Simulation summary

Task: estimate the HSE result for HfZrV2Si2 [I4mm] (on the lattice of HfZrNb2Si2) (remark: without LO-TO splitting).
Answer: highest zone-center phonon 332 cm-1

Q: What does r2SCAN+SOC give for BeZnSn2P2As2 [P1]?
A: The hole mass (harmonic mean over directions) is 0.177 m_e.

Q: What does HSE give for Sc2GeS [R-3m, rhombohedral]?
A: The formation energy is -1.49 eV/atom.

Q: What does LDA give for NbZr2S3Te3 [Cm]?
A: The volume is 23.3 Å³/atom.